Simulation summary

We ran r2SCAN+rVV10 on the reaction RuEt(CO)2* + H2 → RuH(CO)2* + C2H6 on amorphous HfO2 with 6.7 OH per nm², carrying the product of O-H* + RuCpEt(CO)2 → O-RuEt(CO)2* + CpH (1.19 nm² cell) (remark: one patch of a glass that a learned potential made; the precursor's own reaction is doubtful) and found that its partial charge of the reacting Ru atom at the transition state from Bader analysis is 1.08 e and its partial charge of the reacting C atom at the transition state from Bader analysis is -0.19 e.